aqueous [Sc(C6H5O7)(OH)(H2O)3]⁻, distorted capped trigonal prismatic, singlet, ligand bound by 1 alcohol OH and 2 carboxyl O, protonated at coordinated alcohol O; ligand, in any protonation state: citrate
functional: ωB97M-V/SMD//B3LYP-D4 with no outer waters
Sc IAO atomic charge: 1.35 e
summed intrinsic-atomic-orbital charge over the citrate ligand: -2.24 e
mean IAO fragment charge per aquo ligand: 0.14 e
net IAO charge on coordinated hydroxide: -0.54 e
IAO partial charge of the most positively charged hydrogen atom: 0.434 e